O vacancy with added 2 H near the interface of SiO2 on Si(001) (model 3), 1.8 Å from interface 1 on the amorphous SiO$_2$ side | hybrid DFT (HSE06) (remark: one site in one model; its depth differs with its charge; not checked against measurements) | binding energy (positive if bound) relative to 2 separate atoms of interstitial H 5.4 Å into the amorphous SiO2 (Fermi level at the VBM of Si): 1.63 eV | binding energy (positive if bound) relative to 2 separate atoms of interstitial H 5.4 Å into the amorphous SiO2 (Fermi level at mid-gap of Si): 2.75 eV | binding energy (positive if bound) relative to 2 separate atoms of interstitial H 5.4 Å into the amorphous SiO2 (Fermi level at the CBM of Si): 3.86 eV